PBEsol predicts that Ga$_4$PAsSb$_2$ (space group P3m1, trigonal) (at the lattice parameters of In$_4$PAsSb$_2$) has a mean distance to the nearest neighbour of 2.647 Å and a mean distance from the Ga site to its 4 nearest neighbours of 2.711 Å.
PBEsol predicts that a 2D form of Sb$_2$S$_3$ (under an in-plane biaxial strain of +2.25%) has a mean distance to the nearest neighbour of 2.502 Å, a height between the outermost atoms of 4.752 Å, a shortest distance from Sb to its first shell of neighbours of 2.423 Å and a longest distance from Sb to its first shell of neighbours of 2.904 Å.
rev-vdW-DF2 predicts that SnGeO$_2$ (space group P4/nmm, tetragonal) ((001) biaxial strain, ε$_∥$ = +1.6%, ε$_⊥$ = 0) has a mean distance to the nearest neighbour of 2.181 Å, a shortest distance from O to its first shell of neighbours of 2.128 Å and a longest distance from O to its first shell of neighbours of 2.235 Å.
PBE gives Y2PTe2Se (space group P-3m1) (on the lattice of Y2PTe2S) a mean distance to the nearest neighbour of 2.825 Å and a mean distance from the Se site to its 6 nearest neighbours of 2.794 Å.
PBEsol predicts that a sheet of GeSb2Te4 (on the lattice of SnSb2Te4) has a mean distance to the nearest neighbour of 2.977 Å, a height between the outermost atoms of 10.56 Å and a mean distance from the Ge site to its 6 nearest neighbours of 2.971 Å.
PBEsol predicts that AuCu$_3$Sn$_4$ (space group C2/m, monoclinic) (+3% [010]/[100] shear strain) has a mean distance to the nearest neighbour of 2.586 Å, a shortest distance from Cu to its first shell of neighbours of 2.492 Å and a longest distance from Cu to its first shell of neighbours of 2.801 Å.
rev-vdW-DF2 predicts that TiReS$_4$ (space group P$\bar{6}$m2, hexagonal) (at the lattice parameters of WReS$_4$) has a mean distance to the nearest neighbour of 2.400 Å and a mean distance from the Ti site to its 6 nearest neighbours of 2.401 Å.
rev-vdW-DF2 predicts that PtSTe (space group P3m1, trigonal) (at the lattice parameters of SnSTe) has a mean distance to the nearest neighbour of 2.589 Å and a mean distance from the Pt site to its 6 nearest neighbours of 2.590 Å.
PBEsol predicts that TiZrGe$_2$O$_8$ (space group I$\bar{4}$m2, tetragonal) (at the lattice parameters of HfZrGe$_2$O$_8$) has a mean distance to the nearest neighbour of 1.824 Å and a mean distance from the Ti site to its 8 nearest neighbours of 2.156 Å.
r2SCAN gives TiV2 (space group Fd-3m) (on the lattice of HfV2) a mean distance to the nearest neighbour of 2.726 Å and a mean distance from the Ti site to its 16 nearest neighbours of 3.056 Å.
PBEsol gives SrPbRu$_2$O$_6$ (space group I$\bar{4}$2m, tetragonal) ((110) biaxial strain, ε$_∥$ = +1%, ε$_⊥$ = 0) a mean distance to the nearest neighbour of 2.101 Å, a shortest distance from O to its first shell of neighbours of 1.982 Å and a longest distance from O to its first shell of neighbours of 2.004 Å.
PBEsol gives HfSn3O8 (space group P-4m2) (on the lattice of HfZr3O8) a mean distance to the nearest neighbour of 2.046 Å and a mean distance from the Sn site to its 4 nearest neighbours of 2.050 Å.
PBE gives Pd3Ag3Sn2 (space group Pmm2) (+2.25% shear strain between [010] and [100]) a mean distance to the nearest neighbour of 2.846 Å, a shortest distance from Ag to its first shell of neighbours of 2.836 Å and a longest distance from Ag to its first shell of neighbours of 3.051 Å.
PBE gives GaSb$_3$As$_4$ (space group R3m, rhombohedral) (at the lattice parameters of GaIn$_3$As$_4$) a mean distance to the nearest neighbour of 2.744 Å and a mean distance from the Sb site to its 4 nearest neighbours of 2.800 Å.
PBE predicts that Sr2PbHf3O9 (space group P4/mmm) (+1.2% shear strain between [100] and [001]) has a mean distance to the nearest neighbour of 2.236 Å, a shortest distance from Hf to its first shell of neighbours of 2.065 Å and a longest distance from Hf to its first shell of neighbours of 2.082 Å.
PBEsol predicts that HfTiB$_2$ (space group Pmc2$_1$, orthorhombic) ((001) biaxial strain, ε$_∥$ = -4.5%, ε$_⊥$ = 0) has a mean distance to the nearest neighbour of 2.059 Å, a shortest distance from Hf to its first shell of neighbours of 2.378 Å and a longest distance from Hf to its first shell of neighbours of 2.469 Å.